DFT results

According to rev-vdW-DF2, the band of the Si-N stretch of N bonded to two C, Hf and Si (mixed with the skeletal bend at N bonded to two C, Hf and Si; one mode per cell) at the reacting site after the step Hf(NEtMe)4 → Hf(NEtMe)3* + NEtMe* on clean silicon (100) surface with p(2×2) dimer buckling (1.2 nm² cell) (remark: the product may have lower forms) has a mean length of the stretching bonds of 1.887 Å.